Computed values

orthorhombic NaCuZrSe2S (Cmcm, No. 63) was studied in r²SCAN, where its hole mass (along a) equals 0.22 m_e, its hole mass (along c) equals 1.1 m_e and its hole mass (along b) equals 4.5 m_e. Within r2SCAN+rVV10, monoclinic C4H2CdN2O2 (C2/c, No. 15) is found to have a hole mass (at 8° from [10−1]) of 1.3 m_e, a hole mass (at 19° from [101]) of 9.8 m_e and a hole mass (along b) of 29 m_e. orthorhombic Ba2ZnSb2 (Cmc2_1, No. 36) was studied in r2SCAN+rVV10, where its hole mass (along a) equals 0.16 m_e, its hole mass (along b) equals 0.60 m_e and its hole mass (along c) equals 0.85 m_e. Within r²SCAN, orthorhombic GdLuO3 (Pnma, No. 62) is found to have a hole mass (along a) of 1.6 m_e, a hole mass (along b) of 1.7 m_e and a hole mass (along c) of 2.6 m_e. hexagonal K2Pb3(CO3)3F2 (P6_3/mmc, No. 194) was studied in r2SCAN+rVV10, where its hole mass (in the ab plane) equals 1.1 m_e and its hole mass (along c) equals 5.0 m_e. Within r2SCAN+U, tetragonal Mg30ZnCrO32 (P4/mmm, No. 123) is found to have a hole mass (in the ab plane) of 27 m_e. trigonal Ta3TeI4Cl3 (P3m1, No. 156) was studied in r2SCAN+rVV10, where its hole mass (in the ab plane) equals 9.3 m_e and its hole mass (along c) equals 10 m_e. monoclinic Ga2V3O8 (C2/c, No. 15) was studied in r2SCAN+U, where its hole mass (at 36° from c) equals 2.4 m_e, its hole mass (at 36° from the normal to the bc plane) equals 3.9 m_e and its hole mass (along b) equals 6.5 m_e. Within r2SCAN+U, rhombohedral Na4Cr3VO8 (R-3m, No. 166) is found to have a hole mass (in the ab plane) of 3.9 m_e and a hole mass (along c) of 32 m_e. Within r2SCAN+rVV10, MgZnSe2 (Pna21) is found to have a hole mass (along a) of 1.3 m_e, a hole mass (along b) of 1.4 m_e and a hole mass (along c) of 1.5 m_e. Within r2SCAN+U+rVV10, monoclinic KAgMoBr6 (C2/c, No. 15) is found to have a hole mass (along b) of 8.9 m_e, a hole mass (at 4° from the normal to the bc plane) of 10 m_e and a hole mass (at 4° from c) of 14 m_e. Within r2SCAN+rVV10, NaFeS2 (C2/m) is found to have a hole mass (along b) of 0.91 m_e, a hole mass (along c) of 2.6 m_e and a hole mass (normal to the bc plane) of 20 m_e. monoclinic C19H12O2S2 (C2/c, No. 15) was studied in r2SCAN+rVV10, where its hole mass (at 7° from c) equals 5.6 m_e, its hole mass (at 7° from the normal to the bc plane) equals 6.5 m_e and its hole mass (along b) equals 8.9 m_e. triclinic C16H12BrClO2S (P-1, No. 2) was studied in r2SCAN+rVV10, where its hole mass (at 14° from the normal to the ac plane) equals 3.8 m_e, its hole mass (at 12° from [101]) equals 6.3 m_e and its hole mass (at 28° from the normal to the bc plane) equals 16 m_e. Within r2SCAN+U, monoclinic ZrMoO4 (C2/m, No. 12) is found to have a hole mass (at 10° from c) of 1.5 m_e, a hole mass (along b) of 4.0 m_e and a hole mass (at 10° from the normal to the bc plane) of 4.5 m_e. Within r2SCAN+rVV10, triclinic C15H16N2O3S (P-1, No. 2) is found to have a hole mass (at 4° from b) of 20 m_e and a hole mass (at 3° from [1−11]) of 33 m_e. Within r2SCAN+U+rVV10, monoclinic KYCoBr6 (C2, No. 5) is found to have a hole mass (along b) of 7.4 m_e, a hole mass (along a) of 9.0 m_e and a hole mass (along c) of 31 m_e. rhombohedral LiNbBr6 (R-3, No. 148) was studied in r2SCAN+rVV10, where its hole mass (in the ab plane) equals 2.8 m_e and its hole mass (along c) equals 0.49 m_e. Within r²SCAN, monoclinic Ba2Mg3H10 (C2/m, No. 12) is found to have a hole mass (at 5° from c) of 1.2 m_e, a hole mass (along b) of 1.8 m_e and a hole mass (at 5° from the normal to the bc plane) of 9.3 m_e. monoclinic Cd3(TeO3)2Br2 (C2/m, No. 12) was studied in r2SCAN+rVV10, where its hole mass (along b) equals 1.1 m_e, its hole mass (at 6° from [10−1]) equals 1.2 m_e and its hole mass (at 10° from [101]) equals 2.2 m_e. Within r²SCAN, orthorhombic NaAlOS (Pmc2_1, No. 26) is found to have a hole mass (along a) of 1.6 m_e, a hole mass (along c) of 1.9 m_e and a hole mass (along b) of 2.0 m_e. Within r2SCAN+rVV10, triclinic C7H12N2O2 (P-1, No. 2) is found to have a hole mass (along [1−1−1]) of 1.1 m_e, a hole mass (at 18° from [01−1]) of 3.7 m_e and a hole mass (at 26° from the normal to the bc plane) of 46 m_e. Within r2SCAN+U+rVV10, orthorhombic CrBr2F2 (Cmmm, No. 65) is found to have a hole mass (along c) of 0.037 m_e, a hole mass (along a) of 12 m_e and a hole mass (along b) of 14 m_e. Within r2SCAN+rVV10, C30H30Dy2N2O16 (P-1) is found to have a hole mass (at 3° from [01−1]) of 5.7 m_e and a hole mass (at 4° from [011]) of 45 m_e. Within r2SCAN+rVV10, rhombohedral CaS2O6 (R3, No. 146) is found to have a hole mass (in the ab plane) of 12 m_e and a hole mass (along c) of 1.2 m_e. orthorhombic Ca2PaPuO8 (Cmmm, No. 65) was studied in r²SCAN, where its hole mass (along a) equals 0.66 m_e, its hole mass (along c) equals 7.8 m_e and its hole mass (along b) equals 22 m_e. rhombohedral dilithium tungstate (R-3, No. 148) was studied in r²SCAN, where its hole mass (in the ab plane) equals 20 m_e and its hole mass (along c) equals 6.7 m_e. trigonal manganese disulphide (P-3m1, No. 164) was studied in r2SCAN+rVV10, where its hole mass (in the ab plane) equals 0.45 m_e and its hole mass (along c) equals 2.2 m_e. Within r2SCAN+U+rVV10, rhombohedral manganese(IV) oxide (R-3m, No. 166) is found to have a hole mass (in the ab plane) of 3.4 m_e and a hole mass (along c) of 22 m_e. triclinic tin(II) diphosphate (P-1, No. 2) was studied in r2SCAN+rVV10, where its hole mass (at 22° from a) equals 0.83 m_e, its hole mass (at 26° from [110]) equals 1.0 m_e and its hole mass (at 15° from [011]) equals 5.5 m_e. orthorhombic Ba2TaO5 (Pnma, No. 62) was studied in r²SCAN, where its hole mass (along b) equals 1.5 m_e, its hole mass (along a) equals 14 m_e and its hole mass (along c) equals 14 m_e. monoclinic CsLiYCl5 (C2/c, No. 15) was studied in r2SCAN+rVV10, where its hole mass (normal to the bc plane) equals 6.0 m_e, its hole mass (along b) equals 12 m_e and its hole mass (along c) equals 44 m_e.